DFT results

Zr3Au in P4/mmm, (110) surface, 6.8 Å film / DFT-PBEsol / calculated band gap E_g 0.00 eV; vs measured: bulk Zr3Au (Pm-3n): band gap = 0 eV (a metal, no gap)
Mg2Rh in No. 189, (10-10) surface plane, 12.9 Å film / DFT-PBEsol / calculated band gap E_g 0.00 eV
Ga4AlIn5P4Sb6 in No. 8 / GW (G0W0@r2SCAN) / calculated band gap E_g 0.69 eV
AgZn2AlSe4 in No. 121, (100) surface plane, 8.6 Å film / HISS / calculated band gap E_g 2.44 eV
CrIrCo2 in Cmcm, (001) surface, 4.0 Å film / DFT-HSE06 / calculated band gap E_g 0.00 eV
Nb2VAu2 in No. 139, (001) surface plane, 22.8 Å film / r2SCAN+SOC / calculated band gap E_g 0.00 eV
Rb2PdH4 in No. 139 / HISS / calculated band gap E_g 4.31 eV
lanthanum indate (LaInO3) in No. 74 / LAK / calculated band gap E_g 3.75 eV
MgAg5Ga6 in No. 12, (010) surface plane, 13.2 Å film / DFT-PBEsol / calculated band gap E_g 0.00 eV
Hf2Ta2C3 in No. 160 / DFT-HSE06 / calculated band gap E_g 0.00 eV
Ca3FeN3 in No. 63, (001) surface plane, 5.0 Å film / MS1 / calculated band gap E_g 0.00 eV
WCr3Al2C2 in No. 156 / DFT-HSE06 / calculated band gap E_g 0.00 eV
RbBrF in No. 139 / RS-DDH / calculated band gap E_g 5.46 eV
Cu5Sn in No. 65, (100) surface plane, 5.7 Å film / DFT-r2SCAN / calculated band gap E_g 0.00 eV; vs measured: bulk Cu5Sn (phase not stated): band gap = 0 eV (metallic, no gap)
TiIrAu in C2/m, (100) surface, 13.1 Å film / GAM / calculated band gap E_g 0.00 eV
KNaGe2As2, (11-20) surface slab, about 8 Å thick, with Li for the outermost Na / DFT-r2SCAN (remark: doubtful: the cells may differ in a second way, such as a distortion that only some of them made, so their differences needn't come from the stated change) / calculated band gap E_g 0.95 eV